DFT results

Formula  Symmetry  Method  ρ_calc [g/cm³]  E_coh [eV per atom]
ordered Mg₀.₇₅Cd₁.₂₅HfO₄  C2, #5  r2SCAN+rVV10  7.27  5.72